Crystal; Symmetry; Functional; Remark; Alloy formation enthalpy from the P4mm parent compounds BaTiO3 and PbTiO3 [meV atom⁻¹]
barium lead titanium oxide BaPbTi2O6; I4mm, no. 107; HSE06; doubtful: it includes the strain energy of another functional's geometry; 4.366